Co(CH2CHCH2)(CO)3* → Co(CH2CHCH2)(CO)2* + CO* on H-precovered, Si-terminated CoSi2(111) (8.1 H/nm²) (periodic surface cell of 1.49 square nanometres) was studied in optB88-vdW//rev-vdW-DF2 (remark: the same calculation in rev-vdW-DF2 missed its lab check on clean surfaces' barriers; the layer has a lower arrangement that the search missed), where its activation barrier from the adsorbed reactant equals 0.21 eV.

Within rev-vdW-DF2, the decomposition of surface-bound CHCHCCHO to surface-bound CHCHCCO and hydrogen adatom on Ir(100) (remark: this method missed its lab check) is found to have an activation barrier from the adsorbed reactant of 0.73 eV.

the reaction Rh(EtCp)(cod)* → Rh(cod)* + (EtCp)* on Rh(111) precovered with 1.3 (EtCp) per nm² (1.57 nm² cell, cod: 1,5-cyclooctadiene) was studied in r²SCAN+rVV10//rev-vdW-DF2 (remark: the same calculation in rev-vdW-DF2 missed its lab check on clean surfaces' barriers; the energy of spin polarization is rev-vdW-DF2's; the path may rise further; only an estimate, as no saddle converged; the slab's lower magnetic state isn't used), where its activation barrier from the adsorbed reactant equals 0.90 eV.

the reaction N2H4* → NH2NH* + H* on Mo(321) precovered with 2.7 CH2CHCH2 per nm² (1.11 nm² cell) was studied in r²SCAN+rVV10//rev-vdW-DF2 (remark: the same calculation in rev-vdW-DF2 missed its lab check on clean surfaces' barriers; the layer rearranges into a higher form than its reference, and a lower one may exist), where its activation barrier from the adsorbed reactant equals 0.45 eV.

Within rev-vdW-DF2, the dissociation of adsorbed N2O into adsorbed NO and N on Cl-precovered Ru(0001) (5.9 Cl atoms per nm²) (periodic surface cell of 1.02 square nanometres) (remark: this method missed its lab check on clean surfaces' barriers) is found to have an activation barrier from the adsorbed reactant of 0.16 eV, a reverse activation barrier from the separately adsorbed products of 2.09 eV, an energy of the transition state relative to the gas-phase reactant of -0.55 eV and an energy of the transition state less that on the clean surface, both relative to the gas of 0.63 eV.

Within r²SCAN+rVV10//rev-vdW-DF2, the surface dissociation step CHCOH* + * → CCOH* + H* on Al/Ru-terminated RuAl(110) (remark: the same calculation in rev-vdW-DF2 missed its lab check; the slab's lower magnetic state isn't used) is found to have an activation barrier from the adsorbed reactant of 0.97 eV and an energy of the transition state relative to the gas-phase reactant of -2.77 eV.